Calculated properties

| formula | symmetry | system | theory | mean isomer shift against CaSnO3 or SnO2 [mm/s] |
|---|---|---|---|---|
| trigonal LaAg<sub>8</sub>Sn<sub>3</sub> | P3m1, trigonal | recoil-free γ-ray resonance absorption by tin-119 | r2SCAN | 2.64 |
| monoclinic RaSn<sub>2</sub>O<sub>2</sub>(OH)<sub>2</sub> | P2<sub>1</sub>/m, monoclinic | recoil-free γ-ray resonance absorption by tin-119 | r2SCAN+rVV10 | 2.27 |
| Pb3Y2Sn3S12 | Pmc21 | 119Sn Mössbauer spectrum | r2SCAN | 1.18 |
| BiSnSe | Cm | 119Sn Mössbauer spectrum | r2SCAN+rVV10 | 3.22 |
| orthorhombic La<sub>2</sub>IrSn<sub>4</sub> | Amm2, orthorhombic | recoil-free γ-ray resonance absorption by tin-119 | r2SCAN | 1.99 |
| Ca2AgSn3 | Cm | 119Sn Mössbauer spectrum | r2SCAN | 2.12 |
| SrCePd2Sn4 | Amm2 | 119Sn Mössbauer spectrum | r2SCAN | 1.87 |
| SrCa2Sn3Te6 | C2/m | 119Sn Mössbauer spectrum | r2SCAN+rVV10 | 3.81 |
| orthorhombic Sc<sub>3</sub>Sn<sub>5</sub> | Fddd, orthorhombic | recoil-free γ-ray resonance absorption by tin-119 | r2SCAN | 2.09 |
| tetragonal Sr<sub>2</sub>Pd<sub>4</sub>Sn<sub>3</sub>Sb | P-4m2, tetragonal | recoil-free γ-ray resonance absorption by tin-119 | r2SCAN | 1.92 |
| orthorhombic Pr<sub>3</sub>Cu<sub>4</sub>Sn<sub>4</sub> | Immm, orthorhombic | recoil-free γ-ray resonance absorption by tin-119 | r2SCAN | 1.75 |
| monoclinic Sn<sub>4</sub>Bi | P2<sub>1</sub>/c, monoclinic | recoil-free γ-ray resonance absorption by tin-119 | r2SCAN+rVV10 | 2.71 |